When a C atom (in C4H10Al; bonded to 2 H, C and Al; one of 2 alike) of the adsorbed product of the step O-H* + AlEt3 → O-AlEt2* + C2H6 on a-Ta2O5 (4.7 OH/nm²) (θ = 0.79 nm⁻²) is calculated with HSE06 ΔSCF on r2SCAN+rVV10 geometries (remark: its lab check passed, but had no case like this; one small patch, and a learned potential made the glass; the surface is metastable, as it has a lower form; the product may have lower forms), the binding energy E_b of the carbon 1s level with respect to the vacuum level of the surface without adsorbates (calibrated to one measured line) is 287.52 eV.
When a C atom (bonded to 3 H and N; one of 8 alike) of intact adsorbed Sn(NMe2)4 on fluorinated monoclinic HfO2(-111), with 18.3 F per nm² (coverage 0.76 per nm²) is calculated with r2SCAN ΔSCF on r2SCAN+rVV10 geometries (remark: its lab check passed, but had no case like this; the surface is metastable, as it has a lower form; a bond of the surface opens), the binding energy E_b of the carbon 1s level with respect to the vacuum level of the surface without adsorbates (calibrated to one measured line) is 292.57 eV.
When a C atom (bonded to H and 2 C, and to 2 Co of the surface; one of 2 alike) of intact adsorbed RuCp2 on Co(0001) (clean surface) (θ = 1.19 nm⁻²) is calculated with PBEsol ΔSCF on r2SCAN+rVV10 geometries (remark: its lab check passed, but had no case like this; partly dissociated, with a bond stretched by over 18%; at best metastable, as a reacted form is lower), the BE(C 1s) relative to the Fermi edge with single-line experimental calibration is 284.42 eV.
When a C atom (in C12H21O5Ti; bonded to O and 3 C; one of 2 alike) of the adsorbed product of the step O-Ti(C5Me5)(OMe)2* + O3 → O-Ti(OMe)2(C5Me5O3)* (earlier: Ti(C5Me5)(OMe)3 binds at O-H and loses OMe as MeOH) on α-cristobalite SiO2(101) with 4.9 single silanols per nm² (coverage 0.61 per nm²) is calculated with PBEsol ΔSCF on r2SCAN+rVV10 geometries (remark: its lab check passed, but had no case like this; the product may have lower forms), the binding energy E_b of the carbon 1s level with respect to the vacuum level of the surface without adsorbates (calibrated to one measured line) is 291.93 eV.
When a C atom (in C4H12NSi; bonded to 2 H, N and C; one of 2 alike) of the adsorbed product of the step SiH2(NEt2)2 → SiH2(NEt2)* + NEt2* on clean TiN(100) (θ = 0.86 nm⁻²) is calculated with r2SCAN ΔSCF on r2SCAN+rVV10 geometries (remark: its lab check passed, but had no case like this; the program warned about the relaxation's electronic state; the product may have lower forms; the hole is probably overscreened in this small cell), the BE(C 1s) relative to the Fermi edge with single-line experimental calibration is 287.12 eV.
When a C atom (bonded to H and 2 C, and to Zr of the surface) of intact adsorbed MgCp2 on ZrO2(-111) (monoclinic, hydroxylated, bridging OH at 4.5 nm⁻²) (θ = 0.75 nm⁻²) is calculated with HSE06 ΔSCF on r2SCAN+rVV10 geometries (remark: its lab check passed, but had no case like this; partly dissociated, with a bond stretched by over 18%; a bond of the surface opens), the binding energy E_b of the carbon 1s level with respect to the vacuum level of the surface without adsorbates (calibrated to one measured line) is 288.04 eV.
When a C atom (in CH3; bonded to 3 H, and to 3 W of the surface) of the adsorbed product of the step GaMe3 → GaMe2* + Me* on W(110) (clean surface) (θ = 0.88 nm⁻²) is calculated with RPBE ΔSCF on r2SCAN+rVV10 geometries (remark: its lab check passed, but had no case like this; the product may have lower forms), the BE(C 1s) relative to the Fermi edge with single-line experimental calibration is 284.51 eV.
We ran PBEsol ΔSCF on r2SCAN+rVV10 geometries on a C atom (bonded to 3 H and C) of intact adsorbed EtSH on bare 4H-polytype SiC(11-20) (θ = 0.93 nm⁻²) (remark: its lab check passed, but had no case like this; at best metastable, as a reacted form is lower) and found that its binding energy E_b of the carbon 1s level with respect to the vacuum level of the surface without adsorbates (calibrated to one measured line) is 290.61 eV and its C 1s chemical shift referenced to the substrate's own C 1s line is 2.51 eV.
We ran r2SCAN ΔSCF on r2SCAN+rVV10 geometries on a C atom (in C8H23N2Si; bonded to 2 H, N and C; C-N 1.46 Å, C-C 1.52 Å; one of 2 alike) of reacted SiH2(NEt2)2 (turned into C8H23N2Si (with H from the slab, on Ru)) on Ru(0001) with one fcc-bound H atom per top-layer Ru atom (θ = 0.63 nm⁻²) (remark: its lab check passed, but had no case like this; other products may be lower; the hole is probably overscreened in this small cell) and found that its BE(C 1s) relative to the Fermi edge with single-line experimental calibration is 285.95 eV.
When a C atom (bonded to 3 H and C; one of 2 alike) of intact adsorbed iPrOH on Cu(100) (clean surface) (θ = 0.99 nm⁻²) is calculated with RPBE ΔSCF on r2SCAN+rVV10 geometries (remark: the hole is probably overscreened in this small cell), the BE(C 1s) relative to the Fermi edge with single-line experimental calibration is 285.67 eV.
We ran HSE06 ΔSCF on r2SCAN+rVV10 geometries on a C atom (in C6H14NSi; bonded to 2 H and C, and to Si of the surface; C-C 1.58 Å, C-surface Si 1.88 Å) of reacted SiH3(NiPr2) (split into C6H14NSi (on N and Si), H (on Si) and 2 × H (on N)) on bare (0001) β-Si3N4 (θ = 0.67 nm⁻²) (remark: its lab check passed, but had no case like this; the surface is metastable, as it has a lower form; other products may be lower) and found that its binding energy E_b of the carbon 1s level with respect to the vacuum level of the surface without adsorbates (calibrated to one measured line) is 289.72 eV.
We ran PBEsol ΔSCF on r2SCAN+rVV10 geometries on a C atom (in C2H6Ga; bonded to 3 H and Ga; one of 2 alike) of reacted GaMe3 (split into C2H6Ga (on Si) and CH3 (on Si)) on bare Si(111), with adatoms and rest atoms (2×2) (θ = 0.65 nm⁻²) (remark: its lab check passed, but had no case like this; the real surface's full reconstruction is left out; other products may be lower) and found that its binding energy E_b of the carbon 1s level with respect to the vacuum level of the surface without adsorbates (calibrated to one measured line) is 288.74 eV.
When a C atom (bonded to 2 H and 2 C; one of 2 alike) of intact adsorbed tricarbonyl(1,3-cyclohexadiene)ruthenium on Mo(110), with half a layer of O in threefold hollows (2×1) (coverage 0.89 per nm²) is calculated with RPBE ΔSCF on r2SCAN+rVV10 geometries (remark: its lab check passed, but had no case like this; a bond of the surface opens; the hole is probably overscreened in this small cell; a charge-transfer final state, so the main line may lie higher), the BE(C 1s) relative to the Fermi edge with single-line experimental calibration is 285.19 eV.
When a C atom (in CH3In; bonded to 3 H and In) of reacted InMe3 (split into CH3ClIn (with Cl from the slab, on Si) and C2H6 (with no bond to the surface)) on Si0.5Ge0.5(100)(2×1) surface with one chlorine atom bonded to each end of every dimer (θ = 0.82 nm⁻²) is calculated with PBEsol ΔSCF on r2SCAN+rVV10 geometries (remark: its lab check passed, but had no case like this; one random arrangement of the alloy; other products may be lower), the binding energy E_b of the carbon 1s level with respect to the vacuum level of the surface without adsorbates (calibrated to one measured line) is 288.85 eV.
When a C atom (in C2H6N; bonded to 3 H and N; one of 2 alike) of reacted Sn(NMe2)4 (split into C6H18N3Sn (on Ge) and C2H6N (on Ge)) on pristine p(2×2)-reconstructed Ge(100) with buckled dimers (θ = 0.78 nm⁻²) is calculated with HSE06 ΔSCF on r2SCAN+rVV10 geometries (remark: its lab check passed, but had no case like this; other products may be lower), the binding energy E_b of the carbon 1s level with respect to the vacuum level of the surface without adsorbates (calibrated to one measured line) is 289.83 eV.
We ran PBEsol ΔSCF on r2SCAN+rVV10 geometries on a C atom (bonded to H, O and 2 C) of intact adsorbed iPrOH on Pt(111) (clean surface) (θ = 0.94 nm⁻²) and found that its BE(C 1s) relative to the Fermi edge with single-line experimental calibration is 285.67 eV.